Calculated properties

YTiNi [Pnma]
functional: HSE12s
DOS near E$_F$ (about ±0.4 eV): 0.653 states/eV per atom

Pd2CoNiGe2 [P-4m2]
functional: MACE-MPA-0 (machine-learned potential)
mean atomic volume: 14.0 Å^3/atom

HfPt2Se5Te [P3m1], +1.5% biaxial strain in the (0001) plane
functional: rVV10
calculated band-gap energy: 0.00 eV

MnPdNiGa [I-4m2]
functional: PET-OMat-S (machine-learned potential)
G$_H$: 49.93 GPa
aggregate Young's modulus Y (VRH): 133.4 GPa
elastic constant C$_{11}$: 171.1 GPa
elastic constant C$_{12}$: 102.5 GPa
elastic constant C$_{13}$: 125.7 GPa
elastic constant C$_{33}$: 178.7 GPa

Ta$_5$ZrC$_3$Ge$_3$ [P3m1, No. 156]
functional: r2SCAN
ΔH$_f$: 0.09 eV per atom

Al$_3$P$_2$As [C2/m, No. 12], C2/m-type ordering
functional: BEEF-vdW
ΔH$_f$: -0.26 eV per atom

C$_{13}$H$_{12}$N$_2$O$_2$ [P-1, No. 2], (001) in-plane biaxial strain of +2.4%
functional: GW (G₀W₀@r2SCAN)
calculated band-gap energy: 5.27 eV

Ga2Al4P3As3 [P3m1]
functional: GAM
lowest Γ-point phonon frequency excluding acoustic modes (imaginary reported as negative): 50.38 cm⁻¹
direction-averaged optical dielectric constant: 8.976
direction-averaged n(0): 2.996

Cu$_3$Pd$_5$ [I4mm, No. 107]
functional: PBEsol
DOS near E$_F$ (about ±0.2 eV): 1.018 states/eV per atom
G$_H$: 60.82 GPa
aggregate Young's modulus Y (VRH): 164.9 GPa
elastic constant C$_{11}$: 237.2 GPa
elastic constant C$_{12}$: 174.3 GPa
elastic constant C$_{13}$: 167.9 GPa

FeRuSrO$_6$ [P-31c, No. 163]
functional: mBEEF
net magnetization: 0.67 μB per atom

SnAgSb [P3m1, No. 156], (0001) in-plane biaxial strain of -0.5%
functional: r2SCAN
mean atomic volume: 25.5 Å^3/atom

tetragonal ReCsO$_4$ [I4$_1$/amd, No. 141], under 6 GPa pressure
functional: r2SCAN0
calculated direct band gap: 6.727 eV

CV$_2$ [P-3m1, No. 164]
functional: PBEsol
DOS near E$_F$ (about ±0.2 eV): 0.535 states/eV per atom
Fermi-surface average of v$_F$: 2.156 10⁵ m/s

Al$_2$FeZr$_4$O [P-3m1, No. 164]
functional: SevenNet-l3i5 (machine-learned potential)
lowest Γ-point phonon frequency excluding acoustic modes (imaginary reported as negative): -162.4 cm⁻¹

ordered RbI$_{1.5}$Br$_{0.5}$ [C2/m, No. 12]
functional: PBEsol
mean atomic volume: 54.7 Å^3/atom

Cr2Ga2Se5 [P-3m1]
functional: r2SCAN+rVV10
net magnetization: 0.88 μB per atom

CaMg5AlGa [C2/c]
functional: PBEsol
DOS near E$_F$ (about ±0.4 eV): 0.388 states/eV per atom

ZrMoSn2S8 [C2/m]
functional: MACE-MPA-0 (machine-learned potential)
remark: without LO-TO splitting
maximum zone-center phonon frequency (no LO-TO splitting): 312 cm⁻¹

ZrBaN$_2$ [I-42d, No. 122]
functional: r2SCAN
electron band mass: 0.88 m₀

PtCo$_2$Fe$_9$ [P4/mmm, No. 123]
functional: PBEsol
elastic constant C$_{44}$: 138.7 GPa
Poisson's ratio ν$_H$ in the Hill approximation: 0.304
aggregate compressional wave velocity V$_P$: 5.905 km s⁻¹
transverse elastic wave velocity in the polycrystal: 3.132 km s⁻¹
Debye temperature from elastic constants: 461.3 K

C$_6$Al$_2$Cl$_{10}$N$_2$S$_4$ [P-1, No. 2], under 3 GPa pressure
functional: HISS
electron band mass: 2.65 m₀

ordered Hg$_{0.6}$Cd$_{0.4}$S [R-3m, No. 166]
functional: r2SCAN
ΔH$_f$: -0.29 eV per atom

ordered Mg$_{0.5}$Cd$_{0.5}$ [P4/mmm, No. 123]
functional: r2SCAN
K$_0$: 49 GPa

PbTh [P4/mmm, No. 123]
functional: MVS
DOS near E$_F$ (about ±0.2 eV): 0.607 states/eV per atom
Fermi-surface average of v$_F$: 4.835 10⁵ m/s